DFT results

Crystal	Symmetry	Case	Functional	Remark	Result
rutile SnO2	P42/mnm, No. 136	rhenium atom occupying a tin lattice site, charge +2, spin 1/2, about D2h symmetry, nucleus: O with 1 Re at 1.94 Å and 2 Sn at 2.14 to 2.17 Å, 1.94 Å from the atom with the most spin, mean of 4 alike	HSE06	-	principal ¹⁷O hyperfine value (smallest in size) 3.65 MHz; principal ¹⁷O hyperfine value (middle in size) 7.15 MHz; principal ¹⁷O hyperfine value (largest in size) -12.1 MHz; core-polarization part of the isotropic ¹⁷O hyperfine coupling 0.90 MHz
amorphous Si2N2O with 1.7 NH2, 3.4 OH and 3.4 NH per nm²	-	reaction NH2* + H2S → SH* + NH3 (surface group's replacement), 1.18 nm² cell	rev-vdW-DF2//r2SCAN+rVV10	not checked against measurements; a higher saddle may lie on the way; its edge-sharing tetrahedra may be unusually reactive; one patch of a glass that a learned potential made	activation barrier (from the adsorbed state) 0.47 eV; transition-state energy (relative to the separated reactants) 0.06 eV
hydroxylated monoclinic HfO2(-111), with 2.3 terminal OH, 2.3 bridging OH and 2.3 H2O per nm²	-	Sn atom (in C8H25N4Sn; bonded to 4 N, and to 2 O of the surface) of reacted Sn(NMe2)4 (turned into C8H25N4Sn (with H from the slab, on Hf and O)), coverage 0.76 per nm²	PBEsol ΔSCF on r2SCAN+rVV10 geometries	not checked against measurements; other products may be lower	core-level Sn 3d5/2 binding-energy shift (relative to Sn bonded to 4 N in gaseous Sn(NMe2)4) -0.33 eV
adsorbate-free rutile-type TiO2(110)	-	ordered monolayer of the phosphonic acid C11H25O3P (R-PO(OH)2 → RPO3H* + H*, R = undecyl, H* on a surface anion)	optB88-vdW on rev-vdW-DF2 geometries	this kind of calculation missed its lab check; sensitive to the slab's thickness; at one density or more, not every molecule is bonded to the surface; at one density or more, protons moved, so the layer isn't quite the equation's product	packing density with the lowest energy per molecule (out of 2.61, 3.49 and 5.23) 2.61 molecules/nm²
amorphous In-Ga-O with In:Ga = 2:1	-	O atom (bonded to 1 In and 2 Ga; 2.85 Å from the defect) at interstitial H (charge -1; as H on metal; nearest metals In at 1.8 Å, In at 2.0 Å, In at 2.1 Å, Ga at 3.2 Å and In at 3.5 Å)	r2SCAN	not checked against measurements; a learned potential made the glass; usually not the lowest form at this charge; without the cell's charged background, about 0.2 eV higher per unit of positive charge; with the core hole its sign may differ	initial-state O 1s binding-energy shift (relative to its element's mean in the defect-free film) -0.42 eV; initial-state O 1s binding-energy shift (relative to the same atom without the defect) -0.04 eV
Si(OCH3)4···HCOOH precursor complex on the gas-phase protolysis pathway to Si(OCH3)3(OCHO) + CH3OH	-	singlet	r2SCAN-D4//ωB97X-D3(BJ)	not checked against measurements	enthalpy at 298 K relative to the separated reactants -37.6 kJ/mol
ordered AlSb0.75As0.25	P-43m, No. 215	boron atom occupying an arsenic lattice site, an ordered alloy	r2SCAN+rVV10	the spin is unsure	unpaired electrons (charge 0) 2; unpaired electrons (charge -1) 1; unpaired electrons (charge -2) 0.0; local moment on the B atom (charge 0, in its PAW sphere) 0.10 μB; local moment on the B atom (charge -1, in its PAW sphere) 0.04 μB
SiCl4 adsorbed on Si-terminated PtSi(011) (axes b < a < c) precovered with 3.8 CH3 per nm²	-	1.58 nm² cell	rev-vdW-DF2	this method missed its lab check on clean surfaces	adsorption energy (negative if bound) -0.43 eV; change in adsorption energy from the clean surface (positive if weaker) -0.05 eV